Simulation summary

Within r2SCAN, monoclinic Hf4PtSi5 (space group C2/m, no. 12) is found to have a density of 10.60 g/cm³, an energy above competing phases of 65 meV/atom, a cohesive energy of 6.24 eV/atom and a states at Fermi level of 0.28 per eV per atom. Within r²SCAN+U+rVV10, MnO (space group P4/nmm) is found to have a calculated least direct gap of 1.96 eV. Within r²SCAN+rVV10, PON (space group I212121) is found to have a shear modulus of 60 GPa and a Young's modulus of 135 GPa. Within r²SCAN+rVV10, monoclinic MoO6SbSc (space group P21, no. 4) is found to have a volume of 11 Å³ per atom.